Computed values

We ran rev-vdW-DF2 on cyclopentadienyl on the Rh(211) surface (supercell area of 1.07 nm²) and found that its work function at a coverage of 3.7 per nm² is 3.87 eV and its q_Bader per adsorbate (average, 3.7 nm⁻²) is -0.32 e.

We ran rev-vdW-DF2 on CH3NH(ads) → CH2NH(ads) + H(ads) on the Ni(111) surface (remark: this method missed its lab check) and found that its barrier height from the adsorbed reactant to the transition state is 0.69 eV.

We ran r2SCAN+rVV10 on the removal of one surface atom as MoBr4(g) on initially clean Mo(110) after adsorption of 14.3 Br atoms per nm² (0.84 nm² supercell) (remark: not checked against measurements; a rebuilt layer, which a real surface needn't reach; an upper bound) and found that its energy cost of removal at the easiest site found, with any ligands abstracted from the surface is -0.33 eV.

When the W/o-Hf0.5Zr0.5O2/W stack in short circuit ((001)-oriented Pca2_1 film, (110)-oriented metal) (8 cation planes thick, ordered alloy, bcc W strained to fit the film, abrupt single-domain model, polarization counted from cubic fluorite, with 1/2 O removed and 1/2 F added for each outermost cation at its top interface, polarized away from the top interface) is calculated with r2SCAN+rVV10 (remark: not checked against measurements; includes any change in the interface's reconstruction), the energy change from the stoichiometric interface (relative to O2 and F2 at 0 K, uncorrected) is 0.43 eV per O replaced.

We ran PBEsol on HSE06 geometries on a complex of a vacant zinc site and substitutional magnesium on the zinc site in wurtzite ZnO (space group P6_3mc) (charge 0, spin 1, about C1 symmetry, nucleus: Mg with 4 O at 1.89 to 1.98 Å, part of the defect, 3.33 Å from the atom with the most spin) (remark: the isotropic part lacks core polarization) and found that its isotropic HFCC of magnesium-25 is 0.24 MHz and its magnesium-25 anisotropic HFCC b defined by A∥ = a_iso + 2b is -0.03 MHz.

We ran hybrid DFT (HSE06) on substitutional aluminum on the zirconium site in ordered Hf0.5Zr0.5O2 (space group Pc) (polar orthorhombic phase, Hf and Zr in alternate (001) planes, charge 0, spin 1/2, about C1 symmetry, nucleus: O with 1 Al at 1.97 Å, 1 Hf at 2.35 Å and 1 Zr at 2.47 Å, with the most spin) (remark: a lower, rearranged state exists) and found that its site-projected net spin of p character (PAW sphere) is 0.670 electrons.

When a Si atom (bonded to 2 O at 1.61 to 1.62 Å, 1 Si at 2.31 Å and 1 Ge at 2.38 Å; bonded to the added O; 0.9 Å into the Si0.75Ge0.25 from the interface) at interstitial O (charge 0; 0.3 Å into the Si0.75Ge0.25 from the interface) in a stack of SiO2 on (110)-oriented Si0.75Ge0.25 strained to match the silicon lattice is calculated with HSE06 ΔSCF (remark: atoms' shifts narrowly missed their lab check; one small model of the interface; the frozen core made Si's shifts 12% too large in test molecules), the EB(Si 2p, with defect) − EB(Si 2p, same atom without defect) is 0.58 eV.

When the reaction OH* + MeSO3H → O3SMe* + H2O (surface group's replacement) on hydroxylated bixbyite Y2O3(111), with 3.1 bridging OH per nm² (1.94 nm² cell) is calculated with r2SCAN+rVV10 (remark: the product isn't quite the equation's), the change in the reaction energy on including ZPE, for separated reactants going to separated products is -0.04 eV.

When the reaction Ti(CH3CH(CH3)O)3(NH)* → Ti(CH3CH(CH3)OH)(CH3CH(CH3)O)2N* on N/Ti-terminated TiN(100) is calculated with optB88-vdW//rev-vdW-DF2 (remark: this method puts whole depositions too far uphill), the ΔrE for separately adsorbed species is 1.53 eV.

When an interstitial germanium atom in Si-I (charge +1, spin 1/2, about C3v symmetry, nucleus: Si with 4 Si at 2.34 to 2.49 Å and 1 Ge at 2.46 Å, 2.46 Å from the atom with the most spin, mean of 3 alike) is calculated with r2SCAN on HSE06 geometries (remark: this charge is never the stable one; probably depends on the cell's size), the ∫(ρ↑ − ρ↓) dV over the atom's Voronoi cell is 0.036 electrons.

When an O atom (bonded to 2 In and 1 Ga; 2.68 Å from the defect) at an O vacancy holding two H (charge +2; as one H on metal and a hydroxyl; the missing O was bonded to 3 In and 1 Ga; nearest metals In at 2.2 Å, In at 2.2 Å, In at 2.3 Å, Ga at 2.4 Å and In at 3.1 Å) in amorphous In-Ga-Zn-O (In:Ga:Zn = 4:1:1) is calculated with LAK on r2SCAN geometries (remark: such values missed their lab check; a learned potential made the glass), the nuclear quadrupole coupling constant C_Q of ¹⁷O is 4.98 MHz.

When a C atom (bonded to 3 H and C; C-C 1.53 Å; one of 3 alike) of gaseous (tert-butylimido)tris(diethylamido)tantalum (Ta(NtBu)(NEt2)3) (isolated molecule) is calculated with RPBE ΔSCF on r2SCAN+rVV10 geometries (remark: its lab check passed, but lacked some of these elements), the C 1s binding energy (referenced to the vacuum level, calibrated to one measured line) is 289.65 eV and the EB(C 1s) − EB(C 1s of C bonded to 4 H in gas-phase CH4) is -1.19 eV.

We ran ωB97M-V//r2SCAN+rVV10 on atomic N adsorbed on aminated monoclinic HfO2(001), with 3.8 bridging NH2 and 3.8 bridging OH per nm² (coverage 0.95 per nm², reacted: N2H2 (with NH2 from the surface, on Hf)) (remark: not checked against measurements; the surface is metastable, as it has a lower form; other products may be lower) and found that its energy change on reactive adsorption of the gas-phase molecule (negative if exothermic) is -2.67 eV.

We ran r2SCAN molecular dynamics on one impact of a neutral 4 eV Xe atom on bare Pt(111) slab (θi = 45° from the normal, impact parameters b1 = 1.40 Å and b2 = 1.12 Å (both top-layer Pt), Ts = 0 K, depth = 0 at the topmost host atom, negative above) (remark: one trajectory, not a mean) and found that its instantaneous penetration depth of the projectile at 160.8 fs is -1.95 Å, its instantaneous penetration depth of the projectile at 172.8 fs is -1.94 Å, its instantaneous penetration depth of the projectile at 244.8 fs is -2.48 Å, its instantaneous penetration depth of the projectile at 316.8 fs is -3.27 Å, its instantaneous penetration depth of the projectile at 352.8 fs is -3.67 Å and its instantaneous penetration depth of the projectile at 424.8 fs is -4.45 Å.

When the gas-phase electron-impact dissociative ionization e + Ir(CO)3(NO) → Ir(CO)2(NO)⁺ + CO + 2e is calculated with r2SCAN-D4//ωB97X-D3(BJ) (remark: not checked against measurements), the Eth (thermochemical, 0 K) is 10.33 eV.

We ran DFT (r2SCAN) on wurtzite Al0.67Sc0.33N with 8.33% Be on the cation sublattice and 8.33% O on the anion sublattice (zero stress, single Al28Sc16Be4N44O4 SQS, monodomain state) (remark: the same calculation in r2SCAN+rVV10 missed its lab check; uncertain, as one strain is very soft; functionals disagree widely) and found that its piezoelectric coefficient d33 is 20.1 pm/V.